crystal; system; functional; remark; log10 of the reaction probability per collision from the gas (300 °C, if the layer doesn't block it)
*HCOOH → *HCOO + *H on CO*-precovered Mo(321), 9.0 CO* nm⁻²; cell cross-section 1.11 nm^2; harmonic transition-state theory on optB88-vdW//rev-vdW-DF2; "the same calculation in rev-vdW-DF2 missed its lab check on clean surfaces' barriers; the layer has a lower arrangement that the search missed; the search may have missed a lower arrangement of the layer; any barrier to entering the layer is left out"; -0.4
reaction Ru(C2H5)Cp(CO)2* → RuCp(CO)2* + C2H5* on Ru(10-15) precovered with 4.1 C2H5 per nm²; cell cross-section 1.69 nm^2; harmonic transition-state theory on r2SCAN+rVV10//rev-vdW-DF2; "the same calculation in rev-vdW-DF2 missed its lab check on clean surfaces' barriers; any barrier to entering the layer is left out; may be too fast, as any rise to the separated fragments isn't counted"; 0.0